Computed values

monoclinic Fe$_2$Ge$_3$O$_8$ in C2/m | PBEsol+DMFT at 600 K | relative spectral weight of the magnetic ions at the poorer edge of that gap: 0.00 %
cubic CaMo$_2$O$_4$(111) slab in Fd$\bar{3}$m | r2SCAN+U | surface energy γ: 1.61 J/m2
TiTaRu2 in Fm-3m | linear response in r2SCAN | electron-phonon coupling constant λ (r2SCAN): 0.78
orthorhombic YNiAl$_5$ in Cmcm | DFT (r2SCAN) | formation energy from the elements: -0.28 eV/atom
monoclinic Sr$_5$CaO$_6$ in C2/m | DFT (r2SCAN) | theoretical density: 4.78 g cm⁻³ | decomposition energy (negative if stable): 17 meV per atom | E$_{coh}$: 5.34 eV/atom
triclinic Ba$_2$B$_{10}$O$_{17}$ in P$\bar{1}$ | hybrid DFT (HSE06) | calculated bandgap energy: 7.63 eV
Ag2 Hg1 S3 Se1 Sn1 in Cm | DFT (r2SCAN) | theoretical density: 5.78 g cm⁻³ | decomposition energy (negative if stable): 6 meV per atom | E$_{coh}$: 2.91 eV/atom
Ni2SbTe in P-6m2 | DFT (r2SCAN) | cell volume per atom: 17.7 A^3/atom
rock-salt BaO | hybrid DFT (HSE06) | calculated minimum vertical gap between the valence and conduction bands: 3.32 eV | calculated band gap in the presence of spin-orbit coupling: 3.28 eV; vs experiment: smallest direct gap 3.98 eV (NaCl type, single crystal, 2 K, direct gap at X point), band gap 4.0 eV (rocksalt)
NaLiCdO2 in P3m1 | DFT (r2SCAN) | theoretical density: 4.69 g cm⁻³ | decomposition energy (negative if stable): 20 meV per atom | E$_{coh}$: 3.38 eV/atom
orthorhombic MgRh$_2$P in Pnma | DFT (r2SCAN) | shear modulus μ: 57 GPa | modulus of elasticity: 154 GPa
rhombohedral AlSbO$_3$ in R$\bar{3}$ | hybrid DFT (HSE06) | calculated bandgap energy: 4.13 eV
tetragonal KCaP in P4/nmm | hybrid DFT (HSE06) | calculated minimum vertical gap between the valence and conduction bands: 2.63 eV
cubic V$_6$CoNi in Pm$\bar{3}$ | DFT (r2SCAN) | theoretical density: 7.11 g cm⁻³ | decomposition energy (negative if stable): 3 meV per atom | E$_{coh}$: 4.84 eV/atom | electronic DOS g(E$_F$): 0.98 per eV per atom
B27 TiSi | DFT (r2SCAN) | cell volume per atom: 14.7 A^3/atom
Ra2Ru2O7 in R-3m | DFT (r2SCAN) | formation energy from the elements: -1.59 eV/atom
Ca4CdS5 in R3m | hybrid DFT (HSE06) | magnetic moment: 0.00 μB per atom
trigonal Ti$_3$TaIn$_2$N$_2$(10$\bar{1}$1) slab in P3m1 | DFT (r2SCAN) | surface energy γ: 1.63 J/m2
cubic MgPt(100) slab in P2$_1$3 | DFT (r2SCAN) | surface energy γ: 1.22 J/m2
alpha-Ti$_3$AlC$_2$ | derived from r2SCAN and from the RPA on formation and cohesion (on r2SCAN's orbitals) | RPA correction to the DFT formation energy: 0.063 eV/atom
trigonal CaZn$_2$N$_2$ in P$\bar{3}$m1 | DFT (r2SCAN) | cell volume per atom: 12.3 A^3/atom
Ni$_{3}$ErSi in I4mm | DFT (r2SCAN) (remark: 4f moments left out) | magnetic moment: 0.00 μB per atom
tetragonal Fe$_4$Co in I4/m | DFT (r2SCAN) | magnetic moment: 2.49 μB per atom
monoclinic V$_2$Mo$_2$C$_3$(101) slab in C2/m | DFT (r2SCAN) | work function φ: 4.27 eV